Simulation summary

Hf2Ta2NbC5 [Cm], Zr substituting for Ta (site 2 of 2), 1 in 6 by DFT (PBE) (remark: doubtful: it relaxed to a cell whose proportions differ from the given one's by over 8%) → substitution energy E_sub -0.59 eV
cubic Mg2Pb (dimagnesium plumbide) [Fm-3m, No. 225], Cu_Mg center, on 1 of 16 sublattice sites by r2SCAN meta-GGA (remark: doubtful) → substitution energy E_sub 1.17 eV
YB2C2 [P4/mbm], Ti substituting for Y, 1 in 8 by DFT (PBE) → substitution energy E_sub 2.01 eV
Ge3Si3N8 [P-6], C substituting for N (next to 1 Ge and 2 Si), 1 in 24 by MACE-MPA-0 (machine-learned potential) → substitution energy E_sub 2.47 eV